Calculated properties

ωB97M-V//r²SCAN+rVV10 run on H2S adsorption complex on hydroxylated m-HfO2(-111) (2.3 terminal OH/nm², 2.3 bridging OH/nm², 2.3 H2O/nm²), adsorbed without dissociation, 0.76/nm² (remark: not checked against measurements; at best metastable, as a reacted form is lower in r2SCAN+rVV10) finished: adsorption energy (negative if bound) = -0.65 eV
ωB97M-V/SMD//B3LYP-D4 run on Si–N bond cleavage by HF together with H3O⁺ in the silicon nitride cluster model Si(OH)3-NHSi(OH)3 in aqueous solution, extra explicit H2O: 3, etchant: 1 mol/L, preassociated, mechanism: associative (remark: this method missed its lab check; ωB97M-V's Si-N barriers are far below those from measured etch rates) finished: gas-phase electronic part of the Gibbs energy barrier at 25 °C = 0.2 kJ/mol, continuum solvation part of the Gibbs energy barrier at 25 °C = 23.1 kJ/mol, zero-point part of the Gibbs energy barrier at 25 °C = -3.4 kJ/mol, thermal enthalpy part of the Gibbs energy barrier at 25 °C = -2.4 kJ/mol, entropic (-TΔS) part of the Gibbs energy barrier at 25 °C = 6.2 kJ/mol
LAK on r²SCAN geometries run on amorphous In-Ga-Zn oxide (In:Ga:Zn = 2:1:1), O atom (bonded to 3 In and 1 Zn; 2.71 Å from the defect) at interstitial H (charge -1; as H on metal; nearest metals Zn at 1.7 Å, Zn at 1.8 Å, In at 2.1 Å, In at 3.1 Å and In at 3.3 Å) (remark: such values missed their lab check; a learned potential made the glass; usually not the lowest form at this charge) finished: quadrupole coupling C_Q of ¹⁷O = -2.86 MHz
HSE06 on r²SCAN geometries run on amorphous In-Ga-Zn oxide (In:Ga:Zn = 1:1:2), Zn atom (neighbours O at 1.83, 1.93 and 2.02 Å; nearest metal Zn at 2.65 Å; 6.43 Å from the defect) at an O vacancy holding one H (charge 0; as H on metal; the missing O was bonded to 1 In, 1 Ga and 2 Zn; nearest metals Zn at 1.9 Å, Ga at 2.0 Å, In at 2.1 Å, Zn at 2.3 Å and Zn at 3.4 Å) (remark: not checked against measurements; a learned potential made the glass; it may ionize in a larger cell; the isotropic part lacks core polarization; this form is never the stable one in HSE06) finished: isotropic ⁶⁷Zn hyperfine coupling = 21.7 MHz, principal ⁶⁷Zn hyperfine value (smallest in size) = 18.0 MHz, principal ⁶⁷Zn hyperfine value (middle in size) = 20.6 MHz, principal ⁶⁷Zn hyperfine value (largest in size) = 26.6 MHz
scalar-relativistic LDA run on single gas-phase pair of neutral Ba and Hf atoms, ΔE = E_pair − ΣE_atom, lowest electronic state identified (remark: not checked against measurements; lacks spin-orbit coupling, which matters here) finished: interaction energy (1.8 Å apart) = 10.47 eV, interaction energy (2 Å apart) = 3.464 eV, interaction energy (2.2 Å apart) = 0.298 eV, interaction energy (2.4 Å apart) = -0.931 eV, interaction energy (2.6 Å apart) = -1.342 eV
B2GP-PLYP-D3(BJ)//ωB97X-D3(BJ) run on gaseous CoI, name: cobalt monoiodide (remark: not checked against measurements) finished: vertical ionization energy = 8.62 eV, adiabatic ionization energy = 8.62 eV
r²SCAN+rVV10 run on •N≡Ga3 center near the SiO2 interface with polar GaN surfaces, 1.0 Å into the GaN from interface 2, the N face, (000-1), of GaN against SiO2, total charge 0, reaction: among the atoms of N-H + H′2, a step that breaks H-H and forms N-H and Si-H (remark: one path at one site in one model; not checked against measurements) finished: reaction energy (final less initial state) = 0.17 eV
transition-state theory on optB88-vdW//r²SCAN+rVV10 (no better than guessing on published processes) run on pristine Mo(110) compared with an amorphous Si3N4 surface carrying 4.3 NH2 and 4.3 NH groups per nm², initial uptake of MoCl5 after the inhibitor pyridine (100 Pa; a layer with a one-molecule gap in each cell wherever it stays), precursor partial pressure 10 Pa (remark: r2SCAN+rVV10 missed its lab check on sticking probabilities; first steps on ideal surfaces, not a film's selectivity; one patch of a glass that a learned potential made; the limits are for a further step that takes 1 s or no time; the slab has a lower form; this approach missed its lab check on selectivity; uptake on Mo(110) may be too high; uptake on Si3N4 may be too high) finished: lower limit of log10 of the uptake rate on Mo(110) over that on Si3N4 (550 °C) = -2.2, upper limit of log10 of the uptake rate on Mo(110) over that on Si3N4 (550 °C) = 0.4
rev-vdW-DF2 run on dimerized Si(100) slab (2×1 reconstruction, one terminal H per dimer atom), band of the rock of CH3 bonded to C (mixed with the C-C stretch of CH3 bonded to C; rock of CH3 bonded to N; the 4th highest in wavenumber of 4 such; 2 modes per cell) at the reacting site after the step Si-H* + Hf(NEtMe)4 → Si-Hf(NEtMe)3* + HNEtMe, slab model with a cell area of 1.2 nm² (remark: not checked against measurements; the product may have lower forms) finished: infrared intensity (per cell, field normal to the surface) = 5.3 km/mol
harmonic transition-state theory on rev-vdW-DF2 run on the reaction CH2C(C)CH2O* → CH2C(C)CHO* + H* on Ru(10-15) (remark: this method missed its lab check on barriers) finished: log10 of the forward rate constant in s⁻¹ (200 °C) = 6.9, log10 of the forward rate constant in s⁻¹ (300 °C) = 8.0, log10 of the forward rate constant in s⁻¹ (400 °C) = 8.7, log10 of the backward rate constant in s⁻¹ (300 °C, per site at unit coverages) = 4.2
DFT-PBEsol run on Mg2Hg (space group Pnma), r2SCAN structure, axes b < a < c finished: mean Fermi velocity = 10.0 ×10⁵ m/s
ωB97M-V/SMD//B3LYP-D4 run on initial intermediate in the rupture of the Si-N bond of Si(NH2)(OH)2-NH2, a molecular model of silicon nitride, by the HF2⁻ anion in water, 3 further explicit waters, etchant at 1 mol/L, associative path; at this point: adduct finished: Si-N Wiberg bond order (bond to the leaving group) = 0.73, intrinsic atomic orbital charge on the central Si = 1.85 e, intrinsic atomic orbital charge on the leaving N = -1.02 e, Si-F Wiberg bond order (new bond) = 0.49
PBEsol on HSE06 geometries run on α-alumina (space group R-3c), C(Al)-N(O) associate, charge -1, spin 1/2, about C1 symmetry, nucleus: Al with 6 O at 1.75 to 2.13 Å, 3.12 Å from the atom with the most spin (remark: this charge is never the stable one) finished: net spin on the atom (in its Voronoi cell) = 0.009 electrons
ωB97M-V/SMD//B3LYP-D4 run on aq. H2O2 oxidation of GeH3-SiH3 (Ge-Si bond, SiGe cluster model), explicit solvation by 3 extra waters, 1 molar etchant, oxidation in more than one elementary step (remark: this method missed its lab check) finished: electronic energy of the reactant complex relative to the separated reactants = -16.9 kJ/mol, electronic energy of the first transition state relative to the separated reactants (Si-O forms and 2 H transfers) = 57.6 kJ/mol, electronic energy of the intermediate relative to the separated reactants (with the bond whole) = 56.1 kJ/mol, electronic energy of the second transition state relative to the separated reactants (Ge-O forms, Ge-Si breaks, O-O breaks and H transfer) = 90.4 kJ/mol, electronic energy of the product complex relative to the separated reactants = -457.5 kJ/mol
DFT-r2SCAN run on P42/nmc-phase ZrO2 whose cation sites are 12.5% La and whose O sites are 3.12% vacant, the vacancies compensating the dopant, 0% biaxial strain relative to the polar phase's (001) plane, lowest-energy orientation for this phase, one Zr28La4O62 SQS cell (remark: not checked against measurements; the tetragonal cell is distorted, and is tetragonal only on average) finished: shortest edge of the pseudocubic cell = 5.150 Å, middle edge of the pseudocubic cell = 5.176 Å, longest edge of the pseudocubic cell = 5.296 Å
HSE06 on r²SCAN geometries run on amorphous In-Ga-Zn oxide (In:Ga:Zn = 3:1:1), O atom (bonded to 4 In; 3.08 Å from the defect) at interstitial H (charge +1; as a hydroxyl; nearest metals In at 2.6 Å, In at 2.7 Å, Zn at 2.9 Å, In at 2.9 Å and In at 3.1 Å) (remark: such values missed their lab check; a learned potential made the glass) finished: quadrupole coupling C_Q of ¹⁷O = -2.84 MHz